DFT results

compound	space group	case	functional	remark	result	lab value
rhombohedral CSi3	No. 160	B incorporated on the Si sublattice (next to 1 C), 1/21 substitution	LDA	doubtful	average DOS within approximately ±0.4 eV of the Fermi level 0.188 states/eV per atom	-
monoclinic Sn4Ge3(110) slab	No. 12	8.0 Å slab	SCAN	doubtful: it includes the strain energy of another functional's geometry	surface energy 0.43 J/m^2	-
triclinic HfZrTi2Si4	No. 2	-	r2SCAN	-	cell parameter a 5.146 angstrom; b lattice parameter 6.760 angstrom; lattice parameter c 7.404 angstrom	-
Sc2O3	R3m	(11-20) surface, 10.2 Å film	PBEsol	-	surface energy 0.81 J/m^2	-
orthorhombic lead monoxide	-	neutral vacant Pb site, supercell of 32 atoms	rVV10	-	calculated maximum bandgap in the neighbourhood of the Fermi energy 0.987 eV; calculated E_LUMO − E_HOMO 0.987 eV	undoped PbO (massicot, Pbcm): band gap 2.8 eV
monoclinic In4N3Cl3	No. 8	-	PBEsol	-	cell volume per atom 20.6 Å^3/atom	-
orthorhombic GeSi11	No. 25	-	r2SCAN	-	cell parameter a 3.860 angstrom; b lattice parameter 11.58 angstrom; lattice parameter c 5.451 angstrom	-
Sn2Ge2S4Te3Se	-	2D form	rev-vdW-DF2	-	calculated E_g 0.00 eV	-